Calculated properties

Task: estimate the DFT-PBEsol result for La6SeSO6 in R3.
Answer: atomic volume 20.8 A^3/atom

Task: estimate the PET-MAD-S 1.6 (machine-learned potential) result for pyrite-type palladium pernitride.
Answer: atomic volume 10.5 A^3/atom